DFT results

r2SCAN with HSE06 band edges run on α-alumina, F_O (remark: further charges may be stable) finished: (1+/1-) level relative to the valence band maximum = 7.68 eV, (1+/1-) level's depth below the conduction band minimum = 0.41 eV
HSE06 run on bixbyite indium oxide, (C_O + Sn_In) complex (remark: C_O–Sn_In(+7) has rearranged away from the named sites; C_O–Sn_In(+7) may not be converged; C_O–Sn_In(+5) may not be converged) finished: (7+/5+) level relative to the valence band maximum = 0.55 eV, (7+/5+) level's depth below the conduction band minimum = 2.06 eV